{"formula": "AlB3N2P2", "sg": "Pmm2", "xc": "LDA", "remark": "doubtful", "N(E) within ~0.2 eV of EF [states/eV per atom]": 0.108}